Formula, Space group, Case, Method, Remark, Result
MgNaAs, P4/nmm, uniaxially strained by -1.5% along [100], DFT (PBEsol), -, lowest optical phonon at the zone centre (negative if imaginary) 89.90 cm⁻¹
InY3N4, Cmmm, -, PW91, doubtful: it includes the strain energy of another functional's geometry, formation energy -1.2 eV/atom
Co2RuPdSi8, Pmm2, -, DFT (PBE), -, density of states within about 0.4 eV of the Fermi level 0.396 states/eV per atom
ordered GeSe0.5Te0.5, Pmn2_1, -, DFT (LDA), -, hole mass (harmonic mean over directions) 0.255 m_e
NiCo2Fe, P4/mmm, +1% biaxial (100) strain at constant perpendicular cell length, revTPSS, -, net magnetic moment 1.6 μB/atom
AgMg2Li, Fm-3m, -, DFT (r2SCAN), -, volume 18 Å³/atom
ordered Ru2As0.5P0.5, P4mm, -, LAK, -, density of states within about 0.2 eV of the Fermi level 0.928 states/eV per atom
NiPtFe2, Pmm2, -, EAM (force field), -, lowest optical phonon at the zone centre (negative if imaginary) 73.32 cm⁻¹
cubic zirconium oxide sulfide, -, biaxially strained by +2.25% in the (001) plane, DFT (PBE), -, hole mass (harmonic mean over directions) 0.672 m_e
Zr2Sr3S4Te3, I4mm, -, MACE-MPA-0 (machine-learned potential), -, volume 31 Å³/atom
SnHfSO, P3m1, -, AM05, -, calculated band gap 0.0 eV
TeSe3, P4/mmm, -, DFT (PBEsol), -, lowest optical phonon at the zone centre (negative if imaginary) 59.33 cm⁻¹